Computed values

* VNaS2 (#122), (110) surface plane: r²SCAN specific surface energy 0.53 J m-2